DFT (r2SCAN) run on non-crystalline InGaZnO4 formed by cooling at 3 kelvin per picosecond, O atom (bonded to 1 In, 1 Ga and 1 Zn; 3.34 Å from the defect) at interstitial H (charge -1; as H on metal; nearest metals Zn at 1.8 Å, In at 2.0 Å, In at 2.4 Å, Ga at 2.7 Å and Ga at 2.7 Å) (remark: not checked against measurements; a learned potential made the glass; usually not the lowest form at this charge; without the cell's charged background, about 0.2 eV higher per unit of positive charge; with the core hole its sign may differ) finished: initial-state O 1s binding energy relative to the average for oxygen in the defect-free film = -0.34 eV, O 1s binding energy shift without final-state effects, relative to the same atom in the absence of the defect = -0.07 eV
DFT (r2SCAN) run on amorphous In-Ga-Zn-O (In:Ga:Zn = 4:2:3), O atom (of a hydroxyl; neighbours Zn at 1.93 Å (which has 4 O), Zn at 2.02 Å (5 O), Zn at 2.38 Å (5 O); H at 0.971 Å; 0.97 Å from the defect) at interstitial H (charge -1; as a hydroxyl; nearest metals Zn at 2.4 Å, Zn at 2.4 Å, Ga at 2.5 Å, Zn at 2.6 Å and Ga at 2.8 Å) (remark: not checked against measurements; a learned potential made the glass; it may ionize in a larger cell; metals trap two of the electrons, and in HSE06 such forms are almost never as stable as charge +1; without the cell's charged background, about 0.2 eV higher per unit of positive charge; with the core hole its sign may differ) finished: initial-state O 1s binding energy relative to the average for oxygen in the defect-free film = 0.52 eV, O 1s binding energy shift without final-state effects, relative to the same atom in the absence of the defect = 0.44 eV
DFT (r2SCAN) run on amorphous In-Ga-Zn oxide (In:Ga:Zn = 10:1:1), O atom (of a hydroxyl; neighbours In at 2.17 Å (which has 5 O), In at 2.20 Å (6 O), In at 2.31 Å (6 O); H at 0.971 Å; 0.97 Å from the defect) at interstitial H (charge -1; as a hydroxyl; nearest metals In at 2.5 Å, In at 2.6 Å, In at 2.8 Å, In at 2.8 Å and Zn at 3.4 Å) (remark: not checked against measurements; a learned potential made the glass; it may ionize in a larger cell; metals trap two of the electrons, and in HSE06 such forms are almost never as stable as charge +1; without the cell's charged background, about 0.2 eV higher per unit of positive charge; with the core hole its sign may differ) finished: initial-state O 1s binding energy relative to the average for oxygen in the defect-free film = 1.17 eV, O 1s binding energy shift without final-state effects, relative to the same atom in the absence of the defect = 1.02 eV
DFT (r2SCAN) run on amorphous In-Ga-Zn-O (In:Ga:Zn = 5:1:6), O atom (bonded to 1 In and 3 Zn; 3.00 Å from the defect) at an O vacancy holding one H (charge -1; as H on metal; the missing O was bonded to 1 In, 1 Ga and 1 Zn; nearest metals Ga at 1.8 Å, Zn at 2.1 Å, In at 2.7 Å, In at 3.0 Å and Zn at 3.0 Å) (remark: not checked against measurements; a learned potential made the glass; it may ionize in a larger cell; metals trap two of the electrons, and in HSE06 such forms are almost never as stable as charge +1; includes a lasting rearrangement of the glass; without the cell's charged background, about 0.2 eV higher per unit of positive charge; with the core hole its sign may differ) finished: initial-state O 1s binding energy relative to the average for oxygen in the defect-free film = 0.21 eV, O 1s binding energy shift without final-state effects, relative to the same atom in the absence of the defect = 0.14 eV